orthorhombic IrRh$_5$ (Cmmm) | DFT (r2SCAN) | shear modulus of elasticity 174 GPa | Young's modulus (Y) 437 GPa | Poisson's ratio 0.26 | mass density 14.2 g/cm³ | bulk modulus 298 GPa | universal anisotropy index A^U 0.25